Calculated properties

Crystal; Space group; Theory; E_surf [J m⁻²]
monoclinic In4S2Se3(40-1) surface; C2/m, No. 12; r²SCAN+rVV10; 0.41